Formula  Symmetry  Case  Method  Result
Tl3VSe4  I-43m, No. 217  As incorporated on the Se sublattice, sublattice concentration 1/16  PBEsol  lattice parameter a 7.633 Å; average distance from the impurity site to its closest neighbour 2.363 Å; ΔV/V (per-atom volumes) -1.027 %
ordered Hf0.5Ti0.5GeSi  F222, No. 22  -  PBE  lattice parameter a 5.058 Å; b 8.663 Å; c-axis lattice parameter 8.876 Å
ScPb2TaO6  Amm2  Bi substituting for Pb, 1 in 6  PBEsol  lattice parameter a 8.202 Å; b 5.747 Å; c-axis lattice parameter 5.721 Å; average distance from the dopant site to its 3 nearest neighbors 2.282 Å; ΔV/V (per-atom volumes) -0.865 %
MgI2O6  P21  F substituting for O (site 1 of 6), 8.33% F  PBE  lattice parameter a 5.552 Å; b 5.474 Å; c-axis lattice parameter 9.576 Å; average distance from the impurity site to its closest neighbour 1.986 Å; ΔV/V (per-atom volumes) 2.455 %